IrB in P-6m2, (10-10) surface by r2SCAN -> surface energy per unit area 1.98 J/m²
GaZn$_{3}$Sr (103) in I-4m2, no. 119 by r2SCAN -> surface energy per unit area 0.88 J/m²
Ba8La15CrO32 in R-3m, (21-31) surface by r2SCAN -> surface energy per unit area 0.89 J/m²
Y$_{5}$Ge$_{6}$ (111) in Cmmm, no. 65 by r2SCAN -> surface energy per unit area 0.89 J/m²
Al$_{7}$CoGd$_{8}$O$_{24}$ (20-3) in P-1, no. 2 by r2SCAN -> surface energy per unit area 1.59 J/m²
YRbTe$_{2}$ (20-21) in P6$_{3}$/mmc, no. 194 by r²SCAN+rVV10 -> surface energy per unit area 0.52 J/m²
CdHgTeSe (001) in I2$_{1}$2$_{1}$2$_{1}$, no. 24 by r²SCAN+rVV10 -> surface energy per unit area 0.23 J/m²
BiCoZr (111) in F-43m, no. 216, non-spin-polarized by r²SCAN+rVV10 (remark: may be polar) -> surface energy per unit area 1.92 J/m²
AlW$_{2}$ (10-10) in P-3m1, no. 164 by r2SCAN -> surface energy per unit area 2.74 J/m²
Pd13S2 in P-1, (023) surface by RPBE -> surface energy per unit area 0.78 J/m²
Au$_{6}$Pd (0001) in R-3m, no. 166 by PBEsol -> surface energy per unit area 1.26 J/m²
Sn$_{4}$Ga$_{8}$Mg$_{4}$AsN$_{15}$ (010) in Cm, no. 8 by r2SCAN -> surface energy per unit area 1.57 J/m²
Mo$_{2}$W$_{3}$Nb$_{2}$ (21-37) in R-3m, no. 166 by r2SCAN -> surface energy per unit area 3.32 J/m²
GaLa$_{6}$Si$_{2}$ (10-10) in P-62m, no. 189 by r²SCAN+rVV10 -> surface energy per unit area 1.00 J/m²
Ga$_{3}$CuAs$_{2}$Se$_{2}$ (001) in P-4m2, no. 115 by r2SCAN (remark: may be polar) -> surface energy per unit area 1.04 J/m²
Ta$_{2}$Zn$_{2}$O$_{7}$ (021) in C2/m, no. 12 by r2SCAN (remark: perhaps lowered by a distortion) -> surface energy per unit area 0.66 J/m²
Hf$_{4}$C$_{3}$ (10-17) in R-3m, no. 166 by r2SCAN -> surface energy per unit area 1.97 J/m²
BaSm2FeS5(001) slab in I4/mcm, #140 by r2SCAN -> surface energy per unit area 0.71 J/m²
Ti5Te8 in C2/m, (20-1) surface by r2SCAN -> surface energy per unit area 0.40 J/m²
Cu$_{3}$IrMg$_{2}$ (11-20) in R-3m, no. 166 by PBEsol -> surface energy per unit area 1.69 J/m²
Lu3Ni6Si2 in Im-3m, (100) surface, no spin by r2SCAN -> surface energy per unit area 1.94 J/m²
Pd12Cu6Ga in R-3, (32-51) surface by r2SCAN -> surface energy per unit area 1.48 J/m²
FeV$_{23}$Sc$_{4}$Ge$_{24}$ (010) in C2, no. 5 by r2SCAN -> surface energy per unit area 1.69 J/m²
Nb$_{2}$CuCS$_{2}$ (10-13) in P3m1, no. 156 by PBEsol -> surface energy per unit area 1.09 J/m²